Computed values

Calculations on IrO2 (110)/monolayer ZrSe2 with r2SCAN+rVV10 yield a Wad (unrelaxed) of 0.412 J m-2, an equilibrium interlayer distance deq of 2.21 Å, a work function Φ of the contact of 5.98 eV and a vacuum level with the sheet relative to that without it of -0.378 eV.
With r2SCAN+rVV10, we obtain for Fd-3m La2Hf2O7(110) on R-3m Sb2Te3(0001) a W_sep of 0.269 J m-2, a shortest interatomic distance across the interface of 3.18 Å and an interface dipole of -0.0142 eV.
Calculations on a film of Au (110) [Fm-3m] on ThCl4 (101) [I4_1/amd] with r2SCAN+rVV10 yield a shortest interatomic distance across the interface of 2.58 Å and an interface dipole of -0.214 eV.
With r2SCAN+rVV10 with HSE06 band edges, we obtain for Ag2ZnSiS4 (010) [Pc] covered by La3TaO7 (110) [Cmcm] a barrier height for holes going from La3TaO7 to Ag2ZnSiS4 of 0.164 eV and a barrier height for electrons going from Ag2ZnSiS4 to La3TaO7 of 2.11 eV.
With r2SCAN+rVV10, we obtain for Pm-3m SrTiO3(110) on Cmc21 Bi2SiO5(110) a W_sep of 1.14 J m-2, a shortest interatomic distance across the interface of 2.10 Å and an interface dipole of 0.950 eV.
With HSE06 + spin-orbit coupling, we obtain for Al0.4375Ga0.5625Sb/GaSb on GaSb(001) a barrier height for electrons going from Al0.4375Ga0.5625Sb to GaSb of -0.340 eV, a barrier height for holes going from Al0.4375Ga0.5625Sb to GaSb of -0.190 eV, a calculated Eg(Al0.4375Ga0.5625Sb) of 1.12 eV and a calculated Eg(GaSb) of 0.589 eV.
Calculations on Hf (0001) [P6_3/mmc] on a LaSeF (0001) [P6_3/mmc] substrate with r2SCAN+rVV10 with HSE06 band edges (remark: this method failed a lab check: a barrier's change between two metals on one substrate) yield an n-type Schottky barrier of -0.0176 eV and a p-type Schottky barrier of 2.47 eV.
With r2SCAN with hybrid band edges, we obtain for the Hf2Tm2O7–GaN interface (remark: a learned potential made the glass; this method failed a lab check: barrier for electrons; 4f levels left out) an electron injection barrier of 1.66 eV.
With r2SCAN+rVV10 with HSE06 band edges, we obtain for V3B2 (110) [P4/mbm] on a NdRhO3 (001) [Pnma] substrate (remark: this method failed a lab check: a barrier's change between two metals on one substrate; 4f levels left out) an n-type Schottky barrier of 0.872 eV and a p-type Schottky barrier of 1.39 eV.
With r2SCAN+rVV10, we obtain for In (101)/AlF3 (10−10) an interlayer distance at the interface of 2.85 Å.
Calculations on WTeSe on MoTeS with r2SCAN+rVV10 with HSE06 band edges (remark: this method failed a lab check: barrier for holes) yield a barrier height for holes going from MoTeS to WTeSe of -0.769 eV.
With r2SCAN+rVV10, we obtain for a film of Fe (100) [Im-3m] on BaHfN2 (001) [P4/nmm] (remark: this method failed a lab check: work of separation) a W_sep of 1.36 J m-2.